Calculations on the band of the Si-O stretch of OH bonded to Si (mixed with the bend of OH bonded to Si; motion of the slab's own bonds; one mode per cell) at the reacting site after the step O-H* + SiCl4 → O-SiCl3* + HCl on amorphous SiO2 with 4.1 OH/nm² (1.5 nm² cell) with GGA-PBEsol (remark: one small patch, and a learned potential made the glass; the product may have lower forms) yield an average length of the stretching bonds of 1.638 angstrom. With r2SCAN+rVV10, we obtain for the band of the antisymmetric Si-H stretch of SiH2 bonded to Ge and Si (one mode per cell) at the reacting site after the step Si2H6(g) → Si2H5* + H* (at the two atoms of one dimer (bare Si and bare Ge)) on otherwise H-covered Si(001)-2×1 (2.4 nm² cell) (remark: the product may have lower forms) an average length of the stretching bonds of 1.488 angstrom and a Cartesian interatomic force constant along the bond of 16.5 eV/Å².